{"formula": "surface reaction SiH3CH3(ads) → SiH2CH3(ads) + H(ads) on Ni/Si-terminated NiSi(111) initially covered with 6.9 Cl adatoms per nm²", "case": "1.16 nm² cell", "xc": "RPBE//rev-vdW-DF2", "remark": "the layer rearranges into a higher form than its reference, and a lower one may exist; the saddle has no imaginary mode on a rigid slab; the surface itself rearranges", "reverse activation barrier from the separately adsorbed products [eV]": 0.51}
{"formula": "Cl transfer to the surface (SiH3Cl* → SiH3* + Cl*) on the Si-terminated Mo3Si(110) slab with a preadsorbed I layer of 5.9 atoms nm⁻²", "case": "1.35 nm² cell", "xc": "RPBE//rev-vdW-DF2", "remark": "an adsorbed state may be short-lived", "reverse activation barrier from the separately adsorbed products [eV]": 0.33}
{"formula": "elementary step HCN* → CH* + N* on Si-terminated WSi2(112) (tetragonal phase) at an initial N* coverage of 12.1 nm⁻²", "case": "1.24 nm² cell", "xc": "optB88-vdW//rev-vdW-DF2", "remark": "the same calculation in rev-vdW-DF2 missed its lab check on clean surfaces' barriers; the surface itself rearranges; the layer rearranges into a higher form than its reference, and a lower one may exist; the layer has a lower arrangement that the search missed; the barrier may be too high, as the path starts above the reactants' lowest state; the saddle has no imaginary mode on a rigid slab; counts from the reactant's rearranged layer; the top may be too high, as its layer is in a higher form than the reactant's; may include a further rebuilding of the surface; a lower path, on which other bonds change too, may exist; the barrier may be too low, as DFT didn't follow the whole path", "reverse activation barrier from the separately adsorbed products [eV]": 2.40}
{"formula": "the reaction Si2H6* + F* → SiH3SiH2* + HF* on Si-terminated TaSi2(10-12) precovered with 15.7 F per nm²", "case": "1.53 nm² cell", "xc": "rev-vdW-DF2", "remark": "this method missed its lab check on clean surfaces' barriers; the surface itself rearranges; the layer rearranges into a lower form than its reference; an adsorbed state may be short-lived; the layer has a lower arrangement that the search missed; the search may have missed a lower arrangement of the layer; may include a further rebuilding of the surface", "reverse activation barrier from the separately adsorbed products [eV]": 1.51}
{"formula": "decomposition of surface-bound CH3CH2OH to surface-bound CH2CH2OH and H on Mo(110) with 2.9 coadsorbed (CH3)3CN per nm²", "case": "1.75 nm² cell", "xc": "RPBE//rev-vdW-DF2", "reverse activation barrier from the separately adsorbed products [eV]": 1.03, "energy of the transition state relative to the gas-phase reactant [eV]": 1.95}
{"formula": "the reaction Si3H8* → SiH3SiHSiH3* + H* on Si-terminated tetragonal MoSi2(112) precovered with 4.0 N(CH3)2 per nm²", "case": "1.24 nm² cell", "xc": "RPBE//rev-vdW-DF2", "reverse activation barrier from the separately adsorbed products [eV]": 1.28, "energy of the transition state relative to the gas-phase reactant [eV]": 2.66, "energy of the transition state less that on the clean surface, both relative to the gas [eV]": 1.95}
{"formula": "decomposition of surface-bound CH3CH2I to surface-bound CH2CH2I and H on Rh(111) with 3.0 coadsorbed PF3 per nm²", "case": "1.01 nm² cell", "xc": "optB88-vdW//rev-vdW-DF2", "remark": "the same calculation in rev-vdW-DF2 missed its lab check on clean surfaces' barriers; an adsorbed state may be short-lived; further bonds break past the saddle", "reverse activation barrier from the separately adsorbed products [eV]": 0.52}
{"formula": "the reaction SiCl4* → SiCl3* + Cl* on Ni-terminated δ-Ni2Si(100) (axes b < a < c) precovered with 2.9 PF3 per nm²", "case": "1.05 nm² cell", "xc": "RPBE//rev-vdW-DF2", "remark": "the layer rearranges into a higher form than its reference, and a lower one may exist; the saddle is mainly another motion than the bond's breaking", "reverse activation barrier from the separately adsorbed products [eV]": 1.43}
{"formula": "CO2* scission to CO* + O* on Al-terminated RuAl (100) precovered by 11.2 CO nm⁻²", "case": "1.07 nm² cell", "xc": "r2SCAN+rVV10//rev-vdW-DF2", "remark": "the same calculation in rev-vdW-DF2 missed its lab check on clean surfaces' barriers; the layer rearranges into a higher form than its reference, and a lower one may exist; the top lies below the separated reactants or products", "reverse activation barrier from the separately adsorbed products [eV]": -0.01, "energy of the transition state relative to the gas-phase reactant [eV]": 0.55}
{"formula": "reaction SiH4* + F* → SiH3* + HF* on Ir(211) precovered with 12.8 F per nm²", "case": "1.09 nm² cell", "xc": "r2SCAN+rVV10//rev-vdW-DF2", "remark": "the same calculation in rev-vdW-DF2 missed its lab check on clean surfaces' barriers; the layer rearranges into a higher form than its reference, and a lower one may exist; an adsorbed state may be short-lived; a pose with a barely broken bond is lower; the products may have a lower form, or attract", "reverse activation barrier from the separately adsorbed products [eV]": 1.74}
{"formula": "the reaction SiH2I2* → SiHI2* + H* on Co/Si-terminated CoSi(100) precovered with 13.7 Si per nm²", "case": "1.17 nm² cell", "xc": "RPBE//rev-vdW-DF2", "reverse activation barrier from the separately adsorbed products [eV]": 1.73, "energy of the transition state relative to the gas-phase reactant [eV]": 0.71}
{"formula": "the reaction HCOOH* → CHOH* + O* on Ru(10-15) precovered with 8.9 O per nm²", "case": "1.35 nm² cell", "xc": "rev-vdW-DF2", "remark": "this method missed its lab check on clean surfaces' barriers; the layer rearranges into a higher form than its reference, and a lower one may exist; the barrier may be too high, as the path starts above the reactants' lowest state; the search may have missed a lower arrangement of the layer", "reverse activation barrier from the separately adsorbed products [eV]": 0.74}
{"formula": "reaction HCl* → Cl* + H* on Ru/Si-terminated CsCl-type RuSi(110) precovered with 8.2 Cl per nm²", "case": "0.97 nm² cell", "xc": "optB88-vdW//rev-vdW-DF2", "remark": "the same calculation in rev-vdW-DF2 missed its lab check on clean surfaces' barriers; the surface itself rearranges; the layer rearranges into a higher form than its reference, and a lower one may exist; the layer rearranges into a lower form than its reference; the layer has a lower arrangement that the search missed; the search may have missed a lower arrangement of the layer", "reverse activation barrier from the separately adsorbed products [eV]": 0.19}
{"formula": "Cl transfer to the surface (SiHCl3* → SiHCl2* + Cl*) on the Si-terminated NbSi2(10-12) slab with a preadsorbed I layer of 5.2 atoms nm⁻²", "case": "1.53 nm² cell", "xc": "r2SCAN+rVV10//rev-vdW-DF2", "remark": "the same calculation in rev-vdW-DF2 missed its lab check on clean surfaces' barriers", "reverse activation barrier from the separately adsorbed products [eV]": 2.19, "energy of the transition state relative to the gas-phase reactant [eV]": 1.16}
{"formula": "the reaction SiH3Cl* → SiH2Cl* + H* on Si-terminated PtSi(011) (axes b < a < c) precovered with 3.8 CH2CHCH2 per nm²", "case": "1.58 nm² cell", "xc": "RPBE//rev-vdW-DF2", "reverse activation barrier from the separately adsorbed products [eV]": 1.14, "energy of the transition state relative to the gas-phase reactant [eV]": 1.02}
{"formula": "elementary step SiH2I2* → SiH2I* + I* on the Ir-precovered (19.1 per nm²) Si-terminated IrSi(011) surface, axes b < a < c", "case": "1.57 nm² cell", "xc": "rev-vdW-DF2", "remark": "this method missed its lab check on clean surfaces' barriers; the surface itself rearranges; an adsorbed state may be short-lived; the saddle is mainly another motion than the bond's breaking", "reverse activation barrier from the separately adsorbed products [eV]": 2.21}
{"formula": "CuCl(ads) → Cu(ads) + Cl(ads) on Al-terminated θ-CuAl2(001) with a preadsorbed Cu coverage of 5.5 nm⁻²", "case": "1.46 nm² cell", "xc": "rev-vdW-DF2", "remark": "this method missed its lab check on clean surfaces' barriers; the surface itself rearranges; an adsorbed state may be short-lived; the layer has a lower arrangement that the search missed; the layer rearranges into a lower form than its reference; a lower path, on which other bonds change too, may exist", "reverse activation barrier from the separately adsorbed products [eV]": 0.66}